When diamond-structure Ge (Fd-3m) in which Mg replaces 0.781% of the atoms (N_Mg = 3.4×10²⁰ cm⁻³) (periodic array of neutral dopants, at the undoped r2SCAN lattice) is calculated with r2SCAN (remark: not checked against measurements), the calculated E_g(strained) − E_g(unstrained) for the dopant-induced lattice strain alone is -0.011 eV. We ran r2SCAN on In₂O₃:Re (Ia-3, [Re] = 9.5×10²⁰ cm⁻³, 3.12% of In sites) (periodic array of neutral dopants, site beside 6 O, at the undoped r2SCAN lattice, site symmetry -3) (remark: not checked against measurements) and found that its calculated E_g(strained) − E_g(unstrained) for the dopant-induced lattice strain alone is -0.008 eV.